First-principles data

WPd₂Au (space group R3̄m) / OFR2 / computed band gap: 0.00 eV
MgCuAgI₄ (space group Ama2) / PBEsol / computed band gap: 1.85 eV
Mn₂Co₃Pt₄Ni₃ (space group P2/m), +4.5% biaxial strain in the (001) plane / PBEsol+DMFT / computed band gap: 0.00 eV
Y₂SeO₆ (space group I4̄2m), -1% biaxial strain in the (110) plane / TPSSh / computed band gap: 4.88 eV